CuAu-I ordered InGaAs2 (space group P-4m2)
functional: HSE06
computed band gap: 0.62 eV
measured: Ga0.5In0.5As (alloy, F-43m): band gap = 0.75 eV